DFT results

| formula | space group | system | method | remark | result |
|---|---|---|---|---|---|
| Mo-Ru-Co compound Mo2Ru3Co2 | P3m1, trigonal | tungsten atom occupying a molybdenum lattice site (WMo) (site 2 of 4), x_W = 25% | r2SCAN | - | electronic density of states near the Fermi level (within about 0.4 eV) 0.943 states/eV per atom; DOS spin polarization near EF -21.46 %; M_tot per cell 6.811 μB; largest on-site spin moment 2.024 μB |
| Nb2CuCS2 | P3m1, trigonal | tin atom occupying a niobium lattice site (SnNb) (3-fold site), 1 out of 8 | HISS | - | electronic density of states near the Fermi level (within about 0.4 eV) 0.133 states/eV per atom |
| W3GeSi5 | Fmm2, orthorhombic | bismuth atom occupying a silicon lattice site (BiSi) (next to 1 Ge, 4 Si and 5 W), 1 out of 15 | r2SCAN | - | electronic density of states near the Fermi level (within about 0.4 eV) 0.158 states/eV per atom |
| Sr-Au-Zn compound Sr2AuZn3 | Fmmm, orthorhombic | neutral strontium monovacancy (VSr) (next to 4 Au and 8 Zn), 36 atoms/cell | r²SCAN+SOC | - | electronic density of states near the Fermi level (within about 0.4 eV) 0.585 states/eV per atom |
| vanadium nickel silicide VNi6Si | P4/mmm, tetragonal | platinum atom occupying a nickel lattice site (Pt_Ni) (next to 8 Ni and 4 Si), x_Pt = 4.17% | r2SCAN | doubtful: the average over energy may be far from the value at the Fermi level itself, and can even change the other way | electronic density of states near the Fermi level (within about 0.4 eV) 0.791 states/eV per atom |
| Nb-V-Au compound NbV3Au2 | Amm2, orthorhombic | - | PBEsol | - | electronic density of states near the Fermi level (within about 0.4 eV) 0.824 states/eV per atom; Voigt–Reuss–Hill shear modulus 61.20 GPa; Hill-averaged Young's modulus 166.5 GPa; Γ-point frequency of the computational cell's topmost phonon branch 294.8 1/cm; ΔH_mix relative to Nb2Au (Fmmm) and V2Au (Fmmm) 16.10 meV per atom; VRH Poisson's ratio 0.360 |
| palladium gold antimonide Pd6AuSb2 | C2/m, monoclinic | - | PBEsol | - | electronic density of states near the Fermi level (within about 0.4 eV) 0.480 states/eV per atom |
| Heusler NbCo2Al | Fm-3m | Cu substituting for Co, 12.5% Cu | HSE06 | - | electronic density of states near the Fermi level (within about 0.4 eV) 0.254 states/eV per atom; DOS spin polarization near EF 9.93 %; M_tot per cell 9.106 μB; largest on-site spin moment 1.656 μB |